At the HSE06 level, Zr substituting for Sc (8-fold site) in Sc3NiC4 [Immm] (1 in 12) shows an electronic DOS in a window of about ±0.4 eV centered on the Fermi energy of 0.171 states/eV per atom. According to PBEsol, a neutral vacant Sr site (Va_Sr) in tetragonal perovskite NbO3Sr [I4/mcm] (40-atom cell) has an electronic DOS in a window of about ±0.4 eV centered on the Fermi energy of 0.234 states/eV per atom. According to PBEsol, Al2LaPd5 [I4/mmm] has an electronic DOS in a window of about ±0.4 eV centered on the Fermi energy of 0.290 states/eV per atom. According to revTPSS, neutral Mg on the Au site (Mg_Au) in Au2CaMg4 [P42/mnm] (28-atom cell) has an electronic DOS in a window of about ±0.4 eV centered on the Fermi energy of 0.424 states/eV per atom. According to vdW-DF-cx, In2Pt3 [P63/mmc] (remark: doubtful) has an electronic DOS in a window of about ±0.4 eV centered on the Fermi energy of 0.228 states/eV per atom. At the BEEF-vdW level, Pt5Cu3 [R-3m] shows an electronic DOS in a window of about ±0.4 eV centered on the Fermi energy of 0.787 states/eV per atom, a GH of 70.61 GPa, an isotropic Young's modulus in the Voigt–Reuss–Hill (VRH) scheme of 187.9 GPa, a stiffness matrix element C11 of 307.2 GPa, a stiffness matrix element C12 of 129.3 GPa and a stiffness matrix element C13 of 124.7 GPa. According to r2SCAN-L, MoSe10Ta4 [Cm] has an electronic DOS in a window of about ±0.4 eV centered on the Fermi energy of 0.543 states/eV per atom. According to PBEsol, CsCl-type RhIn [Pm-3m] has an electronic DOS in a window of about ±0.4 eV centered on the Fermi energy of 0.473 states/eV per atom. According to rev-vdW-DF2, a B dopant on a C site (B_C) (next to 3 Hf and 3 Zr) in C2Hf3N3Zr2 [Cm] (1 in 6) has an electronic DOS in a window of about ±0.4 eV centered on the Fermi energy of 0.245 states/eV per atom. According to r2SCAN+rVV10, an In dopant on a Pd site (In_Pd) in Ge2PdSrZn [I-4m2] (1 in 5) has an electronic DOS in a window of about ±0.4 eV centered on the Fermi energy of 0.274 states/eV per atom. At the HSE06 level, Al2B2Mn3 [Cmmm] shows an electronic DOS in a window of about ±0.4 eV centered on the Fermi energy of 0.227 states/eV per atom, a spin polarization near the Fermi level of -20.14 % and a maximum local spin moment of 3.141 μ_B. According to rev-vdW-DF2, Mn2O6Pb [P-31m] (remark: not the ground state) has an electronic DOS in a window of about ±0.4 eV centered on the Fermi energy of 0.353 states/eV per atom, a spin polarization near the Fermi level of 59.10 % and a maximum local spin moment of 2.520 μ_B. At the r2SCAN level, a Co dopant on a Ni site (Co_Ni) in Ba3CaNi [R-3m] (1 in 7) shows an electronic DOS in a window of about ±0.4 eV centered on the Fermi energy of 0.855 states/eV per atom. According to vdW-DF2, neutral Pt on the Zr site (Pt_Zr) in MnPt2Zr [I4/mmm] (32-atom cell) has an electronic DOS in a window of about ±0.4 eV centered on the Fermi energy of 0.724 states/eV per atom, a spin polarization near the Fermi level of -44.38 %, a total spin moment ms of the cell of 28.35 μ_B and a maximum local spin moment of 3.528 μ_B. At the rev-vdW-DF2 level, D022 NbAl3 [I4/mmm] shows an electronic DOS in a window of about ±0.4 eV centered on the Fermi energy of 0.181 states/eV per atom. According to r2SCAN+SOC, Mo3Ta5 [Pmm2] has an electronic DOS in a window of about ±0.4 eV centered on the Fermi energy of 0.875 states/eV per atom.